SbTeCl [P3m1]; HSE06; calculated min. direct gap 1.53 eV
TlNdTe2 [R-3m]; r²SCAN+rVV10 (remark: 4f moments left out); net magnetization 0.00 μ_B/atom
GeNb3Se3 [P63/m]; PBEsol; E_form -0.77 eV atom⁻¹
Ce2N2Te [I4/mmm], temperature: 300; Boltzmann equation in PET-OMat, on a structure that the potential relaxed and DFT didn't; κ_C/(κ_P + κ_C) at 300 K (phonon BTE, ML potential) 1 %; relative contribution of four-phonon processes to the scattering of heat-carrying modes at 300 K, from the Boltzmann transport equation with a machine-learned potential 12 %; thermal-conductivity-weighted median phonon mean free path at 300 K from the BTE with a machine-learning interatomic potential 22.5 nm
sodium copper phosphide (Na2CuP) [Cmcm]; r²SCAN, of the electrons alone, at long wavelengths; double refraction 1.159; refractive index (RI) 2.987
strontium phosphide (SrP3) [C2/m]; r²SCAN+rVV10; D_calc 3.42 g/cm³; energy above the convex hull of competing phases -40 meV/atom; cohesive energy E_c 3.94 eV atom⁻¹; electronic density of states at the Fermi level N(E_F) 0.01 per eV per atom
Cr6InTl3Rb2O24 [Cm]; HSE06; calculated electronic band gap 2.86 eV
L12 Rh3Sc; r²SCAN; maximum zone-center phonon frequency without the nonanalytic correction 239 cm-1; minimum optical vibrational frequency 152 cm-1; ν(Sc) for oscillation in unison with its own images 204 cm-1